Hf2 O1 S1 (P63/mmc, hexagonal), on the lattice of Hf2CS / DFT (LDA) / density of states within about 0.2 eV of the Fermi level: 0.813 states/eV per atom
Mg1 Se2 Zn1 (R3m, rhombohedral) / MACE-MPA-0 (machine-learned potential) / volume: 25 Å³ per atom
B19′ NiTi, -1% uniaxial strain along [100] / DFT (PBEsol) / density of states within about 0.2 eV of the Fermi level: 0.694 states/eV per atom / mean Fermi velocity: 2.063 10⁵ m/s / energy relative to the unstrained cell: 0.472 meV/atom / uniaxial stress, positive in tension: -1.170 GPa
Al3 In1 Sb4 (Amm2, orthorhombic) / WC / calculated smallest direct gap: 0.780 eV
Cr1 Fe3 Ir3 V1 (P-6m2, hexagonal) / PBEsol+DMFT / largest lasting moment of a d shell in the paramagnet: 1.006 μB / largest instantaneous moment of a d shell: 2.280 μB / mass enhancement of the quasiparticles: 1.922
Ba1 F6 Fr2 Pb1 (R3, rhombohedral) / DFT (PBEsol) / formation energy: -2.9 eV per atom
O4 Sn1 Ti1 (Pmma, orthorhombic), 2 + 2 superlattice / DFT (r2SCAN) / mean lattice thermal conductivity at 300 K: 9.639 W/(m K) / mean lattice thermal conductivity at 300 K with a single isotope of each element: 9.710 W/(m K)
Na2PbGeCl6 (R3) / DFT (LDA) / formation energy: -1.7 eV per atom
SnGe4 (Imma), +1.2% biaxial strain in the (100) plane / DFT (PBEsol) / lowest optical phonon at the zone centre (negative if imaginary): 46.50 cm⁻¹
Co1 Nb2 (Fmmm, orthorhombic) / RPA@r²SCAN (remark: doubtful: it includes the strain energy of another functional's geometry) / formation energy: 0.0 eV per atom
N1 Zr4 (Cmmm, orthorhombic) / MACE-MPA-0 (machine-learned potential) (remark: without LO-TO splitting) / highest zone-center phonon frequency: 444 cm⁻¹
Pt1 Ru1 (P4/nmm, tetragonal) / DFT (PBEsol) / formation energy: 0.0 eV per atom
Bi1 S2 Ti1 (P-6m2, hexagonal), +1.8% shear strain between [11-20] and [0001] / DFT (PBEsol) / density of states within about 0.2 eV of the Fermi level: 0.658 states/eV per atom / spin polarisation near the Fermi level: -3.68 % / largest spin moment on one atom: 0.247 μB / energy relative to the unstrained cell: 0.124 meV/atom / shear stress: 0.111 GPa
As1 N1 Sr6 (C2/m, monoclinic), -3% uniaxial strain along [100] / hybrid DFT (HSE06) / calculated band gap: 0.0 eV
CaLiAs (I4/mmm) / optB86b-vdW / formation energy: -0.9 eV per atom
Mg2 Pt2 Y1 (I4/mmm, tetragonal) / hybrid DFT (HSE06) (remark: without LO-TO splitting) / highest zone-center phonon frequency: 358 cm⁻¹